DFT results

With rev-vdW-DF2, we obtain for SiCl2CH3 adsorbed on the Ni(111) surface a shortest bond from adsorbate Si to surface Ni of 2.19 Å, a shortest bond from adsorbate Cl to surface Ni of 2.41 Å, a C-H bond length within the adsorbate of 1.10 Å, a C-Si bond length within the adsorbate of 1.88 Å and a Si-Cl bond length within the adsorbate of 2.20 Å.
Calculations on SiCH3 on Ni-terminated δ-Ni2Si(100), indexed with b < a < c with rev-vdW-DF2 yield a shortest bond from adsorbate Si to surface Ni of 2.34 Å, a shortest bond from adsorbate Si to surface Si of 2.53 Å, a C-H bond length within the adsorbate of 1.10 Å and a C-Si bond length within the adsorbate of 1.89 Å.
With rev-vdW-DF2, we obtain for SiH3(NiPr2) adsorbate on a clean NiAl(110) substrate (coverage 1.08 per nm², intact) (remark: partly dissociated, with a bond stretched by over 18%) a shortest bond from adsorbate Si to surface Ni of 2.31 Å.
Calculations on SiH3 adsorbed on bare NiSi(010), in the setting Pnma, whose b is the shortest axis (coverage 0.89 per nm², intact) with r²SCAN+rVV10 (remark: the thin slab distorts; the surface is metastable, as it has a lower form; at best metastable, as a reacted form is lower in r2SCAN+rVV10) yield a shortest bond from adsorbate Si to surface Ni of 2.31 Å, a shortest bond from adsorbate Si to surface Si of 2.33 Å, a shortest bond from adsorbate H to surface Ni of 1.60 Å and a largest change in Si-H bond length on adsorption of 0.170 Å.